First-principles data

Compound, Space group, Theory, Result
RhTaTi, "Cmcm, No. 63", DFT (r2SCAN), shortest Ti–Rh bond length 2.66 Å; shortest Ta–Ta distance 2.74 Å
Al3AgCa3, "C2/m, No. 12", DFT (r2SCAN), shortest Al–Al distance 2.61 Å; shortest Ag–Al bond length 2.66 Å; shortest Ca–Al bond length 3.22 Å
Ga2Zn4Sr3, "C2/m, No. 12", DFT (r2SCAN), shortest Zn–Ga bond length 2.58 Å; shortest Sr–Zn bond length 3.31 Å; shortest Sr–Ga bond length 3.32 Å
Al5Ti2Y, "I4/mmm, No. 139", DFT (r2SCAN), shortest Ti–Al bond length 2.75 Å; shortest Y–Al bond length 2.90 Å
RhCa2Na3O6, "C2/m, No. 12", DFT (r2SCAN), shortest Rh–O bond length 1.94 Å; shortest Ca–O bond length 2.31 Å; shortest Na–O bond length 2.34 Å
SnTiHf, "P-62m, No. 189", DFT (r2SCAN), shortest Ti–Sn bond length 2.70 Å; shortest Hf–Sn bond length 2.97 Å
TiAmSi3O9, "P-6c2, No. 188", r2SCAN+U, shortest Si–O bond length 1.61 Å; shortest Ti–O bond length 1.98 Å; shortest Am–O bond length 2.61 Å
Tl3POS3, P63, r2SCAN+rVV10, shortest P–O bond length 1.54 Å; shortest P–S bond length 2.05 Å; shortest Tl–O bond length 2.73 Å
Al2Pd8Mn, "Immm, No. 71", DFT (r2SCAN), shortest Pd–Al bond length 2.55 Å; shortest Mn–Pd bond length 2.66 Å
Ba2Pt4Ge3Bi, "P-4m2, No. 115", DFT (r2SCAN), shortest Pt–Ge bond length 2.52 Å; shortest Pt–Bi bond length 2.75 Å; shortest Ba–Pt bond length 3.40 Å
InRu4Hf3, "R-3m, No. 166", DFT (r2SCAN), shortest Hf–Ru bond length 2.70 Å; shortest Ru–In bond length 2.81 Å
NpCuSr2S5, "Cmc21, No. 36", DFT (r2SCAN), shortest Cu–S bond length 2.25 Å; shortest Np–S bond length 2.56 Å; shortest Sr–S bond length 2.92 Å
C18H20MnN4O6S2, P-1, r2SCAN+rVV10, shortest H–O bond length 0.98 Å; shortest H–C bond length 1.08 Å; shortest N–C bond length 1.19 Å; shortest C–O bond length 1.25 Å; shortest C–C distance 1.37 Å; shortest C–S bond length 1.62 Å
C16H16N2O4Zn, "P2/c, No. 13", r2SCAN+rVV10, shortest H–C bond length 1.08 Å; shortest C–O bond length 1.24 Å; shortest C–C distance 1.34 Å; shortest N–C bond length 1.34 Å; shortest Zn–O bond length 1.93 Å
Ag2Cu9Ca, "R-3m, No. 166", DFT (r2SCAN), shortest Cu–Cu distance 2.42 Å; shortest Cu–Ag bond length 2.82 Å; shortest Ca–Cu bond length 2.86 Å
AgPd4B, "Immm, No. 71", DFT (r2SCAN), shortest B–B distance 1.82 Å; shortest Pd–B bond length 2.08 Å; shortest Pd–Ag bond length 2.78 Å
PaBa2Tl3O6, "C2/m, No. 12", DFT (r2SCAN), shortest Pa–O bond length 2.15 Å; shortest Tl–O bond length 2.60 Å; shortest Ba–O bond length 2.65 Å
CuDyCaSe3, "Cmcm, No. 63", DFT (r2SCAN), shortest Cu–Se bond length 2.43 Å; shortest Dy–Se bond length 2.84 Å; shortest Ca–Se bond length 2.99 Å
Hf5NiSn3, P63/mcm, DFT (r2SCAN), shortest Hf–Ni bond length 2.59 Å; shortest Hf–Hf distance 2.89 Å; shortest Hf–Sn bond length 2.95 Å
Al2TiMg, "P4/mmm, No. 123", DFT (r2SCAN), shortest Mg–Al bond length 2.86 Å; shortest Ti–Al bond length 2.86 Å
W2CrO6, "P3, No. 143", r2SCAN+U, shortest W–O bond length 1.90 Å; shortest Cr–O bond length 1.95 Å
tetragonal tungsten bronze Ta5LaK2O15, -, DFT (r2SCAN), shortest Ta–O bond length 1.90 Å; shortest La–O bond length 2.64 Å; shortest K–O bond length 2.83 Å
InZnAg5, "P4/mmm, No. 123", DFT (r2SCAN), shortest Ag–Zn bond length 2.62 Å; shortest Ag–Ag distance 2.94 Å; shortest Ag–In bond length 2.94 Å
GaZnMgCa, "F-43m, No. 216", DFT (r2SCAN), shortest Ca–Ga bond length 2.99 Å; shortest Ca–Zn bond length 2.99 Å; shortest Mg–Zn bond length 2.99 Å
MnCuO3, "P-1, No. 2", r2SCAN+U, shortest Mn–O bond length 1.87 Å; shortest Cu–O bond length 1.90 Å
Cu4IBr2Cl, I-42m, DFT (r2SCAN), shortest Cu–Cl bond length 2.33 Å; shortest Cu–Br bond length 2.47 Å; shortest Cu–I bond length 2.57 Å
Ba8Sr3, C2/m, DFT (r2SCAN), shortest Sr–Sr distance 4.26 Å; shortest Ba–Ba distance 4.27 Å; shortest Ba–Sr bond length 4.31 Å
InTiZr2N, "P4/mmm, No. 123", DFT (r2SCAN), shortest Ti–N bond length 2.04 Å; shortest Zr–N bond length 2.29 Å; shortest Zr–In bond length 3.07 Å
Cs2Ho2PaS6, C2/m, r2SCAN+rVV10, shortest Ho–S bond length 2.74 Å; shortest Pa–S bond length 2.74 Å; shortest Cs–S bond length 3.49 Å
CoNd2BaO5, "Immm, No. 71", r2SCAN+U, shortest Co–O bond length 1.91 Å; shortest Nd–O bond length 2.36 Å; shortest Ba–O bond length 2.98 Å
Ni5Na4O10, "P-1, No. 2", r2SCAN+U, shortest Ni–O bond length 1.87 Å; shortest Na–O bond length 2.28 Å
Pb2CdSnCl8, P2/m, r2SCAN+rVV10, shortest Cd–Cl bond length 2.63 Å; shortest Sn–Cl bond length 2.80 Å; shortest Pb–Cl bond length 2.87 Å